At the rev-vdW-DF2 level, As1 Nb1 P2 Ta2 (space group No. 38) (-3% uniaxial strain along [001], other dimensions held) shows a density of states within about 0.2 eV of the Fermi level of 0.158 states/eV per atom, an energy relative to the unstrained cell of 13.07 meV/atom and a uniaxial stress, positive in tension of -8.645 GPa.